First-principles data

## Ba3ZrTi2O9 (space group Pmm2), at 6 GPa
DFT (LDA) results
calculated band gap: 2.12 eV

## carbon tetrabromide (space group I-42m, tetragonal)
SCAN+rVV10 results
calculated band gap: 2.89 eV

## Bi2Sc6SbTe3 (space group C2/m, monoclinic), -3% (001) biaxial strain
MS1 results
calculated band gap: 0.00 eV

## IrFeN4 (space group P2_12_12, orthorhombic)
HSEsol results
calculated band gap: 0.00 eV

## alpha-cristobalite-like carbon dioxide
vdW-DF-cx results
calculated band gap: 6.45 eV

## Hf2TiS5Se (space group Cm, monoclinic)
DFT (LDA) results
calculated band gap: 0.34 eV

## CsCl-type cobalt monosilicide (space group Pm-3m, cubic), ε_[001] = +0.8%, uniaxial
WC results
calculated band gap: 0.00 eV

## NiV7 (space group I4/mmm, tetragonal)
DFT-r2SCAN results
calculated band gap: 0.00 eV

## Bi4Ga2MgSrBa (space group Cm, monoclinic)
DFT-HSE06 results
calculated band gap: 0.00 eV

## Cu2Mg2Ba3As4 (space group P-3m1, trigonal), in the Ba3Mg2Cu2Sb4 lattice
DFT-HSE06 results
calculated band gap: 0.62 eV

## BiIrLaO6 (space group P-31c, trigonal)
DFT-r2SCAN results
calculated band gap: 0.00 eV

## AlGaPd2Co2Mn2 (space group P-4m2, tetragonal)
DFT-HSE06 results
calculated band gap: 0.00 eV

## Nb10Si7 (space group P-31m, trigonal)
r²SCAN+SOC results
calculated band gap: 0.00 eV

## Rb4CsI5 (space group Immm)
TPSSh results
calculated band gap: 5.03 eV

## Ga6InSb4As3 (space group R3m, rhombohedral)
DFT-PBEsol results
calculated band gap: 0.00 eV

## HgSn2PbSe4 (space group Imma, orthorhombic), Imma ordered phase, 62% dissimilar pairs
DFT-r2SCAN results
calculated band gap: 0.00 eV